{"formula": "Mo3Te3Tl", "sg": "P63/m", "xc": "r²SCAN+rVV10", "partial DOS of Tl 6s states at EF per eV and Tl atom": 0.001, "partial DOS of Tl 6p states at EF per eV and Tl atom": 0.033, "partial DOS of Mo 4d states at EF per eV and Mo atom": 0.11, "partial DOS of Te 5s states at EF per eV and Te atom": 0.002, "partial DOS of Te 5p states at EF per eV and Te atom": 0.017}
{"formula": "Lu2RuRh", "sg": "Fm-3m", "xc": "r²SCAN", "partial DOS of Lu 5d states at EF per eV and Lu atom": 0.33, "partial DOS of Lu 4f states at EF per eV and Lu atom": 0.004, "partial DOS of Ru 4d states at EF per eV and Ru atom": 0.44, "partial DOS of Rh 4d states at EF per eV and Rh atom": 0.25}
{"formula": "Ti2CoPt2CuZn2", "sg": "P-4m2", "xc": "r²SCAN", "partial DOS of Ti 3d states at EF per eV and Ti atom": 1.06, "partial DOS of Co 3d states at EF per eV and Co atom": 0.34, "partial DOS of Pt 5d states at EF per eV and Pt atom": 0.19, "partial DOS of Cu 3d states at EF per eV and Cu atom": 0.18, "partial DOS of Zn 3d states at EF per eV and Zn atom": 0.010}
{"formula": "FeZn3Zr4", "sg": "P4/mmm", "xc": "r²SCAN", "partial DOS of Zr 4d states at EF per eV and Zr atom": 0.64, "partial DOS of Fe 3d states at EF per eV and Fe atom": 0.52, "partial DOS of Zn 3d states at EF per eV and Zn atom": 0.009}
{"formula": "AgCaSr", "sg": "Pnma", "xc": "r²SCAN", "partial DOS of Sr 4d states at EF per eV and Sr atom": 0.69, "partial DOS of Ca 3d states at EF per eV and Ca atom": 0.64, "partial DOS of Ag 4d states at EF per eV and Ag atom": 0.027}
{"formula": "CaHgSn", "sg": "P63mc", "xc": "r²SCAN", "partial DOS of Ca 3d states at EF per eV and Ca atom": 0.10, "partial DOS of Hg 5d states at EF per eV and Hg atom": 0.010, "partial DOS of Sn 5s states at EF per eV and Sn atom": 0.016, "partial DOS of Sn 5p states at EF per eV and Sn atom": 0.099}
{"formula": "NbMo5", "sg": "Cmmm", "xc": "r²SCAN", "partial DOS of Nb 4d states at EF per eV and Nb atom": 0.43, "partial DOS of Mo 4d states at EF per eV and Mo atom": 0.41}
{"formula": "Au3Cu4", "sg": "Immm", "xc": "r²SCAN", "partial DOS of Cu 3d states at EF per eV and Cu atom": 0.10, "partial DOS of Au 5d states at EF per eV and Au atom": 0.077}
{"formula": "AgPd14Te", "sg": "Amm2", "xc": "r²SCAN", "partial DOS of Pd 4d states at EF per eV and Pd atom": 1.19, "partial DOS of Ag 4d states at EF per eV and Ag atom": 0.088, "partial DOS of Te 5s states at EF per eV and Te atom": 0.089, "partial DOS of Te 5p states at EF per eV and Te atom": 0.50}
{"formula": "Ag2Ca2In", "sg": "C2/c", "xc": "r²SCAN", "partial DOS of Ca 3d states at EF per eV and Ca atom": 0.44, "partial DOS of Ag 4d states at EF per eV and Ag atom": 0.055, "partial DOS of In 5s states at EF per eV and In atom": 0.021, "partial DOS of In 5p states at EF per eV and In atom": 1.06}
{"formula": "Mg8PdAu2", "sg": "Immm", "xc": "r²SCAN", "partial DOS of Pd 4d states at EF per eV and Pd atom": 0.11, "partial DOS of Au 5d states at EF per eV and Au atom": 0.032}
{"formula": "stannite Cu2HgGeTe4", "sg": "I-42m", "xc": "r²SCAN+rVV10", "partial DOS of Cu 3d states at EF per eV and Cu atom": 0.029, "partial DOS of Hg 5d states at EF per eV and Hg atom": 0.003, "partial DOS of Ge 4s states at EF per eV and Ge atom": 0.006, "partial DOS of Ge 4p states at EF per eV and Ge atom": 0.004, "partial DOS of Te 5s states at EF per eV and Te atom": 0.001, "partial DOS of Te 5p states at EF per eV and Te atom": 0.038}
{"formula": "AsSe2Sn3", "sg": "C2/c", "xc": "r²SCAN+rVV10", "partial DOS of Sn 5s states at EF per eV and Sn atom": 0.17, "partial DOS of Sn 5p states at EF per eV and Sn atom": 0.19, "partial DOS of As 4s states at EF per eV and As atom": 0.033, "partial DOS of As 4p states at EF per eV and As atom": 0.48, "partial DOS of Se 4p states at EF per eV and Se atom": 0.26}
{"formula": "AlIn3Y6", "sg": "P21/m", "xc": "r²SCAN", "partial DOS of Y 4d states at EF per eV and Y atom": 0.69, "partial DOS of In 5s states at EF per eV and In atom": 0.018, "partial DOS of In 5p states at EF per eV and In atom": 0.24, "partial DOS of Al 3p states at EF per eV and Al atom": 0.18}
{"formula": "AlGa4Ni5", "sg": "P4/mmm", "xc": "r²SCAN", "partial DOS of Ni 3d states at EF per eV and Ni atom": 0.48, "partial DOS of Ga 4s states at EF per eV and Ga atom": 0.048, "partial DOS of Ga 4p states at EF per eV and Ga atom": 0.23, "partial DOS of Al 3p states at EF per eV and Al atom": 0.22}
{"formula": "Cs3PbNp3S8", "sg": "R-3m", "xc": "r²SCAN+rVV10", "partial DOS of Pb 6s states at EF per eV and Pb atom": 0.00, "partial DOS of Pb 6p states at EF per eV and Pb atom": 0.018, "partial DOS of Np 6d states at EF per eV and Np atom": 0.066, "partial DOS of Np 5f states at EF per eV and Np atom": 1.28, "partial DOS of S 3p states at EF per eV and S atom": 0.032}
{"formula": "Cu9S8", "sg": "Fm-3m", "xc": "r²SCAN", "partial DOS of Cu 3d states at EF per eV and Cu atom": 0.74, "partial DOS of S 3p states at EF per eV and S atom": 1.16}
{"formula": "GaSn2Zn", "sg": "R3m", "xc": "r²SCAN", "partial DOS of Zn 3d states at EF per eV and Zn atom": 0.009, "partial DOS of Ga 4s states at EF per eV and Ga atom": 0.081, "partial DOS of Ga 4p states at EF per eV and Ga atom": 0.20, "partial DOS of Sn 5s states at EF per eV and Sn atom": 0.047, "partial DOS of Sn 5p states at EF per eV and Sn atom": 0.32}
{"formula": "Al6CrFe5", "sg": "Cmmm", "xc": "r²SCAN", "partial DOS of Cr 3d states at EF per eV and Cr atom": 1.04, "partial DOS of Fe 3d states at EF per eV and Fe atom": 0.68, "partial DOS of Al 3p states at EF per eV and Al atom": 0.18}
{"formula": "AgLa2Rh", "sg": "R3m", "xc": "r²SCAN", "partial DOS of La 5d states at EF per eV and La atom": 0.62, "partial DOS of La 4f states at EF per eV and La atom": 0.055, "partial DOS of Rh 4d states at EF per eV and Rh atom": 0.090, "partial DOS of Ag 4d states at EF per eV and Ag atom": 0.017}
{"formula": "Ga4PtRu2", "sg": "I4/mmm", "xc": "r²SCAN", "partial DOS of Ru 4d states at EF per eV and Ru atom": 0.67, "partial DOS of Pt 5d states at EF per eV and Pt atom": 0.31, "partial DOS of Ga 4s states at EF per eV and Ga atom": 0.054, "partial DOS of Ga 4p states at EF per eV and Ga atom": 0.24}
{"formula": "Mo2Ta5", "sg": "P-1", "xc": "r²SCAN", "partial DOS of Ta 5d states at EF per eV and Ta atom": 0.91, "partial DOS of Mo 4d states at EF per eV and Mo atom": 0.59}
{"formula": "CeP2Pt4", "sg": "Pnma", "xc": "r²SCAN", "partial DOS of Ce 5d states at EF per eV and Ce atom": 0.29, "partial DOS of Ce 4f states at EF per eV and Ce atom": 1.10, "partial DOS of Pt 5d states at EF per eV and Pt atom": 0.27, "partial DOS of P 3p states at EF per eV and P atom": 0.25}
{"formula": "La3Sc7Ir4", "sg": "C2/m", "xc": "r²SCAN", "partial DOS of La 5d states at EF per eV and La atom": 1.12, "partial DOS of La 4f states at EF per eV and La atom": 0.093, "partial DOS of Sc 3d states at EF per eV and Sc atom": 0.96, "partial DOS of Ir 5d states at EF per eV and Ir atom": 0.18}
{"formula": "At5CoGd4", "sg": "P-1", "xc": "r²SCAN+rVV10", "partial DOS of Gd 5d states at EF per eV and Gd atom": 0.26, "partial DOS of Gd 4f states at EF per eV and Gd atom": 0.017, "partial DOS of Co 3d states at EF per eV and Co atom": 0.011, "partial DOS of At 6p states at EF per eV and At atom": 0.021}
{"formula": "GaHfRh4Zn2", "sg": "P4/mmm", "xc": "r²SCAN", "partial DOS of Hf 5d states at EF per eV and Hf atom": 0.18, "partial DOS of Rh 4d states at EF per eV and Rh atom": 0.25, "partial DOS of Zn 3d states at EF per eV and Zn atom": 0.006, "partial DOS of Ga 4s states at EF per eV and Ga atom": 0.006, "partial DOS of Ga 4p states at EF per eV and Ga atom": 0.11}
{"formula": "La6Mg23Se", "sg": "Fm-3m", "xc": "r²SCAN", "partial DOS of La 5d states at EF per eV and La atom": 1.68, "partial DOS of La 4f states at EF per eV and La atom": 0.11, "partial DOS of Se 4p states at EF per eV and Se atom": 0.037}
{"formula": "La2PtSi", "sg": "P21/m", "xc": "r²SCAN", "partial DOS of La 5d states at EF per eV and La atom": 0.58, "partial DOS of La 4f states at EF per eV and La atom": 0.069, "partial DOS of Pt 5d states at EF per eV and Pt atom": 0.12, "partial DOS of Si 3p states at EF per eV and Si atom": 0.29}
{"formula": "NiSb3", "sg": "Im-3", "xc": "r²SCAN", "partial DOS of Ni 3d states at EF per eV and Ni atom": 0.77, "partial DOS of Sb 5s states at EF per eV and Sb atom": 0.11, "partial DOS of Sb 5p states at EF per eV and Sb atom": 0.43}
{"formula": "Zr3Fe4Ge4", "sg": "Immm", "xc": "r²SCAN", "partial DOS of Zr 4d states at EF per eV and Zr atom": 0.56, "partial DOS of Fe 3d states at EF per eV and Fe atom": 0.73, "partial DOS of Ge 4s states at EF per eV and Ge atom": 0.009, "partial DOS of Ge 4p states at EF per eV and Ge atom": 0.12}
{"formula": "FeMn3", "sg": "Pmm2", "xc": "r²SCAN", "partial DOS of Mn 3d states at EF per eV and Mn atom": 0.47, "partial DOS of Fe 3d states at EF per eV and Fe atom": 0.48}
{"formula": "Sr3Pt4In7", "sg": "C2/m", "xc": "r²SCAN", "partial DOS of Sr 4d states at EF per eV and Sr atom": 0.34, "partial DOS of Pt 5d states at EF per eV and Pt atom": 0.21, "partial DOS of In 5s states at EF per eV and In atom": 0.050, "partial DOS of In 5p states at EF per eV and In atom": 0.38}